Simulation summary

Task: estimate the PBEsol+D3 result for a 2D sheet of Bi3 Sb1 Te6 (Cm, monoclinic) (number of layers: 3).
Answer: calculated smallest direct gap 0.477 eV